DFT results

At the r2SCAN+D4 level, platinum diiodide (space group Pnma, No. 62) shows an electron band mass of 0.86 m₀. Experiment gives ZnO (P63mc) an electron mass of 0.26 m_e. According to DFT-r2SCAN, rock salt zinc(II) oxide has an electron band mass of 0.22 m₀. According to DFT-r2SCAN, otavite (cadmium carbonate) has an electron band mass of 0.59 m₀. According to r2SCAN+rVV10, MgMnI4 (space group R-3m, No. 166) has an electron band mass of 1.44 m₀. At the DFT-r2SCAN level, KFePdO4 (space group P2/m) shows an electron band mass of 3.33 m₀. At the r2SCAN+rVV10 level, LuI2Br (space group C2, No. 5) shows an electron band mass of 0.79 m₀. According to r2SCAN+D4, scandium oxychloride (space group Pmmn, No. 59) has an electron band mass of 2.03 m₀. At the DFT-r2SCAN level, monoclinic perovskite bismuth scandate shows an electron band mass of 0.55 m₀. According to r2SCAN+rVV10, SrTa2N4 (space group P2/c) has an electron band mass of 0.83 m₀. At the r2SCAN+rVV10 level, Ba3BiBr3 (space group Pm-3m, No. 221) shows an electron band mass of 0.49 m₀. Measurements on BaTiO3 (phase not stated) find an electron mass of 10 m_e (smallest effective mass, slightly oxygen-deficient). At the DFT-r2SCAN level, cubic barium titanium oxide shows an electron band mass of 0.72 m₀. At the r2SCAN, without spin-orbit coupling level, Ca3SbN (space group P6_3/mmc, No. 194) shows an electron band mass of 0.54 m₀.